First-principles data

When NiAg3O6 (space group Cmmm) is calculated with PBEsol, the lowest zone-center optical phonon frequency (negative if imaginary) is 62.94 cm^-1.
We ran PBEsol on cerium ruthenium bismuth oxide (CeRuBiO) (space group P4/nmm, #129) and found that its lowest zone-center optical phonon frequency (negative if imaginary) is 55.24 cm^-1.
We ran r2SCAN on RhCo3Ni2Cu6 intermetallic (space group I4/mmm, #139) and found that its lowest zone-center optical phonon frequency (negative if imaginary) is 81.67 cm^-1.
We ran r2SCAN on Cs2La2OSe3 (space group P3m1, #156) and found that its lowest zone-center optical phonon frequency (negative if imaginary) is 16.83 cm^-1.
We ran PBEsol on TiRh4Zn2Ge (space group P4/mmm) and found that its lowest zone-center optical phonon frequency (negative if imaginary) is 122.7 cm^-1.
When NbAg2 intermetallic (space group Immm, #71) is calculated with HSE06, the lowest zone-center optical phonon frequency (negative if imaginary) is 84.19 cm^-1.
When zirconium palladium silicide (ZrPdSi) (space group P-62m, #189) is calculated with PET-OMat-S (machine-learned potential), the lowest zone-center optical phonon frequency (negative if imaginary) is 91.64 cm^-1.
When HfPdAgAl intermetallic (space group F-43m, #216) is calculated with HISS, the lowest zone-center optical phonon frequency (negative if imaginary) is 100.2 cm^-1.
We ran PBEsol on manganese silver indium telluride (MnAgIn2Te4) (space group I-42m, #121) and found that its lowest zone-center optical phonon frequency (negative if imaginary) is 32.82 cm^-1.
When Ca2SnS2Se2 (space group I4/mmm) is calculated with PET-OMat-S (machine-learned potential), the lowest zone-center optical phonon frequency (negative if imaginary) is -88.09 cm^-1.
We ran MACE-MPA-0 (machine-learned potential) on Ca4BiSe2Cl (space group I4/mmm, #139) and found that its lowest zone-center optical phonon frequency (negative if imaginary) is 59.33 cm^-1.
When CoNiAl2 intermetallic (space group P4/mmm, #123) is calculated with r2SCAN, the lowest zone-center optical phonon frequency (negative if imaginary) is 193.1 cm^-1.
When Bi6Se4S2Te3 (space group C2/m, #12) is calculated with PET-MAD-S 1.6+D3(BJ) (machine-learned potential), the lowest zone-center optical phonon frequency (negative if imaginary) is 42.51 cm^-1.
We ran SevenNet-0 (machine-learned potential) on As3Se3O (space group P63/m, #176) (remark: doubtful: it relaxed to a cell whose proportions differ from the given one's by over 8%) and found that its lowest zone-center optical phonon frequency (negative if imaginary) is -93.24 cm^-1.
We ran SevenNet-0 (machine-learned potential) on NaEuAg2Cu2Ge4 (space group C222, #21) and found that its lowest zone-center optical phonon frequency (negative if imaginary) is 34.08 cm^-1.
We ran r2SCAN on Co4AgSn5 intermetallic (space group P4/mmm, #123) (remark: doubtful) and found that its lowest zone-center optical phonon frequency (negative if imaginary) is -42.48 cm^-1.